First-principles data

Within r2SCAN+rVV10 with HSE06 band edges, monolayer ZrS3 on NbN(100) (remark: the sheet didn't stay whole; this method failed a lab check: a barrier's change between two contacts, against spectra) is found to have an n-SBH of 0.456 eV and a p-SBH of 1.568 eV.

a zinc(0001)/Hf-terminated strontium hafnate (010) stack was studied in r2SCAN+rVV10, where its equilibrium interface separation d_eq equals 2.50 Å.